Computed values

With r2SCAN+rVV10, we obtain for KZnBi [P63/mmc] a CIELAB lightness L* of 70, an a* value of -1, a b* value of -3 and a CIELAB chroma C* of 3.
With r2SCAN+rVV10, we obtain for VSeS [R-3m] a V 3d electron count per atom (filled states) of 3.8, a normalized first moment of the occupied V 3d projected density of states about E_F of -2.79 eV, a Se 4p electron count per atom (filled states) of 4.4, a normalized first moment of the occupied Se 4p projected density of states about E_F of -3.31 eV, a S 3p electron count per atom (filled states) of 4.5 and a normalized first moment of the occupied S 3p projected density of states about E_F of -3.67 eV.
Calculations on CaSeO₃ (calcium selenite) [No. 4] with r2SCAN yield a CBM effective mass of 3.70 m₀.
Calculations on Y3ScS4 [Cmmm] with r2SCAN yield a reflectivity at 450 nm of 36 %, a reflectivity at 550 nm of 75 %, a reflectivity at 633 nm of 85 % and a reflectivity at 650 nm of 86 %.
With r2SCAN, we obtain for TbZnB₅O₁₀ [No. 14] a CBM effective mass of 0.71 m₀.
With r2SCAN, we obtain for ordered Sr₀.₅Ca₀.₅Zn₂ [No. 216] a volume per atom of 21 A^3/atom.
With r2SCAN, we obtain for MgIrAl₂ intermetallic [No. 63] a Re ε_r at 633 nm wavelength of -9.7 and an imaginary part of the dielectric constant at a wavelength of 633 nm of 16.
Calculations on the tantalum carbide Ta₆C₅ [No. 12] with r2SCAN (remark: metallic, and in good metals electrons carry most of the heat) yield an electronic thermal conductivity κ_e at 300 K estimated using the Wiedemann-Franz law of 21 W m-1 K-1, a Pugh ratio (K/G) of 1.57, a longitudinal sound velocity of 6.05 km s⁻¹, a sound velocity v_T (shear mode) of 3.55 km s⁻¹, a Debye-averaged speed of sound of 3.94 km s⁻¹, a Debye temperature of 512 K and a minimum phonon thermal conductivity of 1.4 W m-1 K-1.
With r2SCAN, we obtain for YMg₅Ir intermetallic [No. 63] a Re ε_r at 633 nm wavelength of -11 and an imaginary part of the dielectric constant at a wavelength of 633 nm of 16.
With r2SCAN+rVV10, we obtain for C₂₄H₃₂N₄O₆ [No. 2] an electron effective mass m_n* (density of states) of 3.2 m₀, an effective DOS N_c (T = 300 K) of 1.4e+20 per cm³, an E_CB2 − E_CB1 of 0.05 eV, a DOS effective mass m*_DOS (holes) of 17 m₀, an effective valence band density of states (300 K) of 1.8e+21 per cm³ and a splitting of the top two valence bands of 0.02 eV.
Calculations on ordered K₀.₂Na₀.₈Br [No. 12] with HSE06 yield a calculated minimum direct band gap of 5.46 eV, a calculated fundamental gap including spin–orbit effects of 5.28 eV and a calculated spin-orbit-corrected direct band-gap energy of 5.28 eV.
Calculations on BaMgZnSn₂ intermetallic [No. 119] with r2SCAN yield a ratio of absorption cross-section to particle volume for a small sphere suspended in water at wavelengths of 400 to 700 nm of 12 μm²/μm³ and a ratio of absorption cross-section to particle volume for a small sphere suspended in water at wavelengths of 700 to 1350 nm of 3.9 μm²/μm³.
Calculations on Ba₆Ti₅S₁₅F [No. 20] with r2SCAN yield an electron effective mass m_e* along the b direction of 2.3 m₀, a conduction-band effective mass along c of 3.6 m₀ and an electron mass parallel to the a-axis of 6.8 m₀.
With r2SCAN, we obtain for kröhnkite-type Na₂Cd(SO₄)₂·2H₂O a ΔH_f of -1.6 eV/atom.
With r2SCAN+rVV10, we obtain for K₆H₂I₃Cl [No. 12] an average partial charge on potassium by Bader partitioning of 0.82 e, an average partial charge on hydrogen by Bader partitioning of -0.80 e, an average partial charge on iodine by Bader partitioning of -0.82 e and an average partial charge on chlorine by Bader partitioning of -0.86 e.
With r2SCAN, we obtain for YMg₃Pt₁₂ intermetallic [No. 123] a worst-axis ρ_0λ of 13.5 ×10⁻¹⁶ Ω m².
Calculations on CrTcF6 [C2/m] with r2SCAN+U yield a volume per atom of 13 A^3/atom.
With r2SCAN, we obtain for the cesium protactinium iridium oxide CsPaIrO₆ [No. 74] an Ir 5d electron count per atom (filled states) of 6.0, a VBM-referenced center of mass of the occupied Ir 5d partial DOS of -5.03 eV, an O 2p electron count per atom (filled states) of 4.7 and a VBM-referenced center of mass of the occupied O 2p partial DOS of -2.69 eV.
Calculations on Hf2Ta2Al3 [P6/mmm] with r2SCAN yield a ratio of absorption cross-section to particle volume for a small sphere suspended in water at wavelengths of 400 to 700 nm of 14 μm²/μm³ and a ratio of absorption cross-section to particle volume for a small sphere suspended in water at wavelengths of 700 to 1350 nm of 3.5 μm²/μm³.
With r2SCAN+rVV10, we obtain for SbICl₄ [No. 1] a d_NN(Sb–Cl) of 2.36 angstrom and a d_NN(I–Cl) of 2.40 angstrom.
With r2SCAN+U, we obtain for the sodium copper indium oxide NaCu₆InO₈ [No. 200] an E above hull of 64 meV/atom and a volumetric mass density of 6.42 g/cm³.
With r2SCAN, we obtain for the actinium gallium tin oxide Ac₃Ga₅SnO₁₄ [No. 150] a splitting of the top two valence bands of 0.00 eV.
With r2SCAN, we obtain for Au7Zn [Fm-3m] a CIELAB lightness L* of 85, an a* value of 14, a b* value of 20 and a CIELAB chroma C* of 24.
Calculations on MnZn₂Ga intermetallic [No. 123] with r2SCAN yield a ratio of absorption cross-section to particle volume for a small sphere suspended in water at wavelengths of 400 to 700 nm of 18 μm²/μm³ and a ratio of absorption cross-section to particle volume for a small sphere suspended in water at wavelengths of 700 to 1350 nm of 5.1 μm²/μm³.